Computed values

[PW6B95-D3(BJ)//ωB97X-D3(BJ)] an intermediate of the gas-phase ligand exchange MoHF5 + BH3 → MoH2F4 + BH2F, singlet, with both the old and the new bonds, off the path (remark: not checked against measurements): enthalpy at 298 K relative to the separated reactants = -79.9 kJ/mol
[PBE0-D3(BJ)//ωB97X-D3(BJ)] post-reaction adduct of the vapor-phase protonolysis WCl6 + (CH3)3CNH2 → W((CH3)3CNH)Cl5 + HCl, spin multiplicity 1 (remark: not checked against measurements): enthalpy at 298 K relative to the separated reactants = 24.2 kJ/mol
[PBE0-D3(BJ)//ωB97X-D3(BJ)] the product complex of the gas-phase abstraction TiCl4 + GeH3 → TiCl3 + GeH3Cl, doublet (remark: not checked against measurements): enthalpy at 298 K relative to the separated reactants = -93.6 kJ/mol
[r2SCAN-D4//ωB97X-D3(BJ)] reactant complex of the gas-phase protolysis Pt(MeCp)(CH3)(OH)2 + H2O → Pt(MeCp)(OH)3 + CH4, spin multiplicity 1 (remark: not checked against measurements): enthalpy at 298 K relative to the separated reactants = -45.2 kJ/mol